Computed values

At the r2SCAN+rVV10 level, a surface Cu atom (bonded to 9 Cu, and to Cl of the adsorbate; level with the adsorbate-free surface's top heavy atom; one of 3 alike) beside reacted ClF (split into F (on Cu) and Cl (on Cu)) on adsorbate-free Cu(111) (surface coverage 1.14 nm⁻²) (remark: other products may be lower) shows a smallest bond length d(Cu–Cu) of 2.48 Å, a largest bond length d(Cu–Cu) of 2.57 Å and a d(Cu–Cl_ads) of 2.39 Å.